Computed values

crystal; symmetry; system; theory; remark; result
gaseous RuBr2(CO); -; name: dibromo(carbonyl)ruthenium; G0W0@ωB97X-D3(BJ)//ωB97X-D3(BJ); not checked against measurements; "binding energy of occupied level 7, counted from the highest, with levels of like energy grouped 11.2 eV; binding energy of occupied level 8, counted from the highest, with levels of like energy grouped 11.2 eV; binding energy of occupied level 9, counted from the highest, with levels of like energy grouped 11.7 eV; binding energy of occupied level 10, counted from the highest, with levels of like energy grouped 12.2 eV; binding energy of occupied level 11, counted from the highest, with levels of like energy grouped 12.8 eV; binding energy of occupied level 12, counted from the highest, with levels of like energy grouped 13.0 eV"
amorphous oxide of In and Zn in the atomic ratio 1:1; -; "In atom (bonded to 6 O; 3.99 Å from the defect) at interstitial H (charge -1; as H on metal; nearest metals Zn at 1.6 Å, In at 1.9 Å, Zn at 2.2 Å, In at 3.2 Å and In at 3.2 Å)"; LAK on r²SCAN geometries; "such values missed their lab check, which had only other elements; a learned potential made the glass; usually not the lowest form at this charge"; ¹¹⁵In NMR quadrupolar coupling parameter C_Q -174 MHz
surface-hydroxylated m-ZrO2(001) (7.5 OH_br/nm²); -; "Hf atom (in C6H17HfN2O; bonded to 2 N and O, and to 3 O of the surface) of the adsorbed product of the step O-Hf(NEtMe)3* + H2O → O-Hf(NEtMe)2(OH)* + HNEtMe (earlier: Hf(NEtMe)4 binds at O-H and loses NEtMe as HNEtMe), at a coverage of 0.93/nm²"; r²SCAN+rVV10; the product may have lower forms; "length of the Hf–N bond 2.07 Å; length of the Hf–O bond 2.09 Å; min. Hf-O bond length (to surface) 2.17 Å; distance from Hf to the farthest surface O atom bonded to it 2.21 Å; height above the topmost non-hydrogen atom of the adsorbate-free surface 1.1 Å"
cubic diamond (C); -; Be_{C}–Va_{C} complex, M_tot = 2 μ_B at q = -2, M_tot = 1 μ_B at q = -3; DD-r²SCAN + one-dimensional multiphonon theory with HSE06 coupling; "an unsure charge correction; from an extrapolated curve; the repulsion is overstated; such values missed their lab check badly, and real capture can be far faster"; electron-capture cross section of the -2 charge state at 300 K, direct multiphonon process 1.1e-22 cm²
Al(C2H5)2Cp adsorbed on Al-terminated NiAl(100); -; -; r²SCAN+rVV10//rev-vdW-DF2; "the same calculation in rev-vdW-DF2 missed its lab check on binding energies; an adsorbate's ring lies on the surface, and has nearly left its metal"; "ΔG of adsorption at 200 °C and a pressure of 10 Pa, harmonic adsorbate model -1.53 eV; ΔG of adsorption at 300 °C and a pressure of 10 Pa, harmonic adsorbate model -1.20 eV; ΔG of adsorption at 400 °C and a pressure of 10 Pa, harmonic adsorbate model -0.87 eV"
an interstitial O2 molecule in amorphous In-Ga-Zn oxide (In:Ga:Zn = 1:3:2); -; -; HSE06 (relaxed in HSE06); "a learned potential made the glass; not checked against measurements; it may sooner change its charge at most sites; a lower hop is often missed; one hop doesn't show how mobile it is; the sites that gave a value needn't be typical"; SD of the minimum one-step O2 hopping barrier across sites bordering voids (charge state 0) 1.19 eV
clean (100) surface of germanium with p(2×2) ordering of buckled dimers; -; "surface Ge atom (bonded to 3 Ge, and to Cl of the adsorbate; 0.6 Å below the adsorbate-free surface's top heavy atom; one of 3 alike) beside reacted GeCl4 (split into Cl2Ge (on Ge) and 2 × Cl (on Ge)), at a coverage of 0.78/nm²"; r²SCAN ΔSCF on r²SCAN+rVV10 geometries; "its lab check passed, but had no case like this; a 3p hole stands in for the 3d one; other products may be lower"; "Ge 3d5/2 binding energy (referenced to the vacuum level of the adsorbate-free surface, calibrated to one measured line) 34.29 eV; XPS chemical shift of Ge 3d5/2 from the substrate component 0.49 eV; initial-state contribution to the substrate-referenced germanium 3d5/2 binding-energy shift 0.50 eV; final-state (screening) contribution to the Ge 3d5/2 binding energy shift from the substrate line -0.01 eV"
Na/Nb co-doped BaTiO3 perovskite (1 Na replacing Ba and 1 Nb replacing Ti per 8 f.u.); -; unstressed R3m structure, one quasi-random configuration, a ≤ b ≤ c in pseudocubic notation; DFT-LDA; "not checked against measurements; the cell is polar, so this may be a frozen ferroelectric's response; includes local shifts around the defects"; ionic polarization P_ion (nominal charges) 17.6 μC/cm²
HfZrO4; Pc; F on O's site next to Sr on Hf's site, polar orthorhombic phase, Hf and Zr in alternate (001) planes, charge 0, spin 1/2, on the O site with 2 Hf and 1 Zr at a mean 2.11 Å, about C1 symmetry, nucleus: Hf with 7 O at 2.09 to 2.19 Å, 2.12 Å from the atom with the most spin; HSE; "this charge is never the stable one; the defect's images may have set the spin's place; the isotropic part lacks core polarization"; "A_iso(¹⁷⁷Hf) -14.7 MHz; dipolar ¹⁷⁷Hf hyperfine coupling constant T (A∥ = a_iso + 2T) -0.46 MHz"
TiN; Fm-3m; (100) cleavage with Sc replacing Ti atoms at the fracture plane, Sc coverage 2.79 nm⁻², i.e. 1 per 4 surface primitive cells, neutral supercell, 2.12 Å interplanar spacing at the cut, both fracture faces terminated by Ti and N; r²SCAN; -; cleavage stress σ at an opening of 2.2 Å (unrelaxed) 2.36 GPa
diamond cubic Si; Fd-3m; Au_{Si}–Mn_{i} complex, M_tot = 3 μ_B at q = +1, M_tot = 4 μ_B at q = 0; HSE; "may be a broken-symmetry spin state; such energies were too low in their lab check"; "vertical optical emission energy, conduction band to defect, charge +1 before capture 0.58 eV; vertical photoionization energy for electron emission from charge state 0 0.77 eV; vertical emission energy for radiative hole capture at charge state 0 0.37 eV; vertical hole photoionization energy of the defect in charge state +1 0.56 eV"
α-quartz SiO2; -; C_{Si}–F_{i} complex, M_tot = 0 μ_B at q = +1, M_tot = 1 μ_B at q = 0; HISS; "the same atoms are lower as another defect; a lower electronic state was found; it has rearranged away from the named sites; such values missed their lab check"; "structural relaxation energy of the q = +1 state from the atomic positions of the q = 0 state 4.90 eV; structural relaxation energy of the q = 0 state from the atomic positions of the q = +1 state 4.45 eV"
substitutional fluorine impurity (F_O) in an amorphous oxide of In and Ga in the atomic ratio 2:1; -; site-averaged; DD-PBE0; "a learned potential made the glass; not checked against measurements; a lower hop is often missed; one hop doesn't show how mobile it is; the sites that gave a value needn't be typical"; lowest single-jump migration energy of F (charge +1) 1.42 eV
SiBrCl–MoSi2(110) adsorption system (tetragonal substrate, molybdenum/silicon surface termination); -; -; optB88-vdW//rev-vdW-DF2; "the same calculation in rev-vdW-DF2 missed its lab check; some starts fell apart, so it may be short-lived"; formation energy relative to HCl(g), SiH4(g), HBr(g) and H2(g) -2.86 eV
reaction MoH2Cp2* → MoHCp2* + H* on Mo(110) precovered with 10.3 CO per nm²; -; in-plane cell area 1.75 nm²; RPBE//rev-vdW-DF2; -; coverage-induced shift of the transition-state energy from its clean-surface value, both relative to the gas phase 5.13 eV
SnS-structured monolayer SiSe; -; relaxed from a polar start; GGA-PBEsol; "not checked against measurements; another form is lower than the polar one"; calculated bandgap energy 0.3 eV
an O vacancy near the interface of monoclinic ZrO2(001) on amorphous SiO2; -; 4.6 Å into the amorphous SiO2 from interface 2, at a site bonded to 2 Si; HSE; "one site in one model; not converged with the cell's size; this method missed its lab check; includes rebonding"; 1D configuration coordinate offset ΔQ, charge states +2/0 15.0 amu^½ Å
H-transfer step from adsorbed CH3CHCH to the Ir(100) surface, CH3CHCH* → CH2CHCH* + H*; -; -; harmonic transition-state theory on optB88-vdW//rev-vdW-DF2; the same calculation in rev-vdW-DF2 missed its lab check on barriers; "log10(k_1/s⁻¹), forward step, T = 200 °C 8.3; log10(k_1/s⁻¹), forward step, T = 300 °C 9.0; log10(k_1/s⁻¹), forward step, T = 400 °C 9.5; base-10 logarithm of the per-site reverse rate constant in s⁻¹ at 300 °C and unit coverages 3.9"
Zn-doped cubic BN (F-43m) with 1.56% of the B sites substituted (1.3×10²¹ cm⁻³); -; periodic dopants in charge state q = 0, undoped lattice parameters from r2SCAN, w/o SOC; HSE06 on r²SCAN geometries; "not checked against measurements; unreliable, as the coarse k-mesh may polarize the carriers falsely; its carriers are neither clearly free nor bound"; "total moment μ_tot per dopant 1 μB; Zn magnetic moment 0.11 μB; magnetization on the sites adjacent to Zn 0.40 μB"
non-crystalline In–Ga–Zn oxide with [In]:[Ga]:[Zn] = 1:2:1; -; "O atom (neighbours Ga at 1.83 Å (which has 4 O), Zn at 1.92 Å (4 O), Ga at 1.97 Å (4 O), Zn at 2.37 Å (5 O); 2.63 Å from the defect) at interstitial H (charge -1; as H on metal; nearest metals Ga at 1.6 Å, Ga at 2.7 Å, Ga at 2.9 Å, Zn at 3.2 Å and Zn at 3.4 Å)"; HSE06 on r²SCAN geometries; "such values missed their lab check; a learned potential made the glass; usually not the lowest form at this charge"; "nuclear quadrupole coupling constant C_Q of ¹⁷O 4.02 MHz; electric field gradient asymmetry parameter 0.45"
the gas-phase dissociative ionization e⁻ + P(NMe2) → P + NMe2⁺ (rearranged) + 2 e⁻; -; -; CCSD(T)//ωB97X-D3(BJ); "not checked against measurements; spin-contaminated"; thermochemical threshold at 0 K 8.50 eV
amorphous oxide of In and Ga in the atomic ratio 1:2; -; "O atom (of a hydroxyl; neighbours Ga at 1.92 Å (which has 4 O), Ga at 2.13 Å (5 O), In at 2.42 Å (6 O); H at 0.991 Å; 0.99 Å from the defect) at interstitial H (charge -1; as a hydroxyl; nearest metals Ga at 2.4 Å, Ga at 2.5 Å, Ga at 2.6 Å, Ga at 2.6 Å and In at 2.8 Å)"; r²SCAN ΔSCF; "a learned potential made the glass; metals trap two of the electrons, and in HSE06 such forms are almost never as stable as charge +1; includes a lasting rearrangement of the glass; without the cell's charged background, about 0.2 eV higher per unit of positive charge"; O 1s core-level binding energy shift relative to the O average in the defect-free film 0.46 eV
reaction Si(CH3)(N(C(CH3)(NCH(CH3)2))(CH(CH3)2))* → SiN(C(CH3)(NCH(CH3)2))(CH(CH3)2)* + CH3* on Co(0001); -; -; RPBE//rev-vdW-DF2; not checked against measurements; ΔE of reaction with adsorbates at infinite separation -0.07 eV
bare hexagonal La2O3(0001); -; "band of the antisymmetric Si-C stretch of CH3 bonded to Si (mixed with the rock of CH3 bonded to Si; 2 modes per cell) at the reacting site after the step SiMe3(NMe2) → SiMe3* + NMe2*, in-plane cell area of 1.2 nm²"; GGA-PBEsol; "such values missed their lab check in r2SCAN+rVV10; the product may have lower forms"; intensity-weighted band centre (harmonic) 656 1/cm
GaAlSb2; P-4m2; point defect Be_{Al}, ordered alloy; HSE06 + a hydrogenic model with r²SCAN's band mass; "spin-orbit coupling matters here, and is left out; not checked against measurements"; "(0/1-) level relative to the valence band maximum 0.02 eV; (0/1-) level's depth below the conduction band minimum 1.07 eV"
bare, unpassivated (-111) surface of the monoclinic polymorph of HfO2; -; F atom (bonded to Xe, and to Hf of the surface) of intact adsorbed XeF2, at a coverage of 0.76/nm²; r²SCAN on r²SCAN+rVV10 geometries; "at best metastable, as a reacted form is lower; less sure, as electrons probably drifted into a level that the hole pulls down"; "Bader charge on core-ionised F, counting the hole's positive charge -0.02 e; Bader electrons gained by the adsorbate upon core-hole creation (overestimates the charge transfer) 0.34"
fluorinated α-Al2O3(0001), with 15.3 bridging F per nm², then modified (O replaced by 2 F: 1.5 per nm²); -; recoil ejection of AlF2 from the surface, entire AlF2 fragment knocked perpendicularly away from the surface, initially held by 3 Al–F bonds with its Al atom 1.10 Å lower than the highest atom, lateral cell area 1.37 nm², 0 K; r²SCAN; -; "average Al-F bond length to the surface before the kick 1.87 Å; mean aluminum-fluorine bond length within the group before the kick 1.66 Å; group Bader charge q_Bader before recoil 0.85 e; q(Al) of the kicked atom (Bader partitioning, before recoil) 2.53 e; mean Bader charge ⟨q_F⟩ of its bonding partners before the recoil -0.86 e"
the aqueous cleavage of the Si-Si bond of Si(OH)-Si at a corner of a ten-atom cage cut from silicon and capped with H, as on a (111) face (a cluster model of silicon) by F⁻ with NH4⁺; -; 3 further explicit waters, etchant at 1 mol/L, its parts already together, associative path; PBE0-D3(BJ)/SMD//B3LYP-D4; this method missed its lab check; "effective activation Gibbs energy at 25 °C (maximum rise above the lowest preceding minimum, reactants included) 69.4 kJ/mol; log10 of the pseudo-first-order Eyring rate constant per bond in s⁻¹ at 25 °C and 1 mol/L preassociated etchant 0.6"
amorphous InGaZnO4 quenched at 270 K/ps; -; "O atom (of a hydroxyl; neighbours In at 2.15 Å (which has 5 O), In at 2.19 Å (6 O); H at 0.972 Å; 0.97 Å from the defect) at interstitial H (charge +1; as a hydroxyl; nearest metals Zn at 2.6 Å, In at 2.6 Å, In at 2.7 Å, Ga at 3.4 Å and Ga at 3.4 Å), 1 eV broadening applied, energy calibrant: measured ZnO peak"; r²SCAN with half a core hole; "not checked against measurements; a learned potential made the glass"; "cross section at the 1st of 2 maxima in the O K-edge NEXAFS spectrum 1.28 Mb; cross section at the 2nd of 2 maxima in the O K-edge NEXAFS 0.43 Mb"
single Cl atom adsorbed on free-standing monolayer 2H-WS2 under −2% biaxial strain; -; -; HSE; such sites, shapes and spins missed their lab check; "vertical height of Cl above the outermost atomic layer of the monolayer, charge state 0 2.46 Å; Bader partial charge on the Cl atom, cell charge 0 -0.30 e; μ_spin, net, at charge -1 0.0 μB; d_NN(Cl–S), q = -1 3.08 Å; vertical height of Cl above the outermost atomic layer of the monolayer, charge state -1 2.52 Å; Bader partial charge on the Cl atom, cell charge -1 -0.74 e"
non-crystalline In–Ga–Zn oxide with [In]:[Ga]:[Zn] = 3:1:1; -; "In atom (with a share of the trapped electrons; neighbours O at 2.03, 2.10, 2.26 and 2.52 Å; nearest metal In at 2.85 Å; 1.89 Å from the defect) at an O vacancy (charge 0; the missing O was bonded to 4 In; nearest metals In at 1.8 Å, In at 1.9 Å, In at 2.3 Å, In at 2.8 Å and Zn at 3.8 Å)"; r²SCAN ΔSCF; "not checked against measurements; a learned potential made the glass; the structure isn't a minimum in HSE06; includes a lasting rearrangement of the glass"; In 3d core-level binding energy shift relative to the In average in the defect-free film -0.18 eV
cubic Sc2O3; -; N_{O}–Zr_{Sc} complex, charge 0, on the Sc site with 6 O at 2.08 to 2.16 Å, atom: O with 1 Zr at 2.09 Å and 3 Sc at 2.13 to 2.20 Å, 2.1 Å from the defect; r²SCAN; -; "ground-state Bader charge of O -1.38 e; change in O Bader charge relative to the perfect crystal 0.00 e"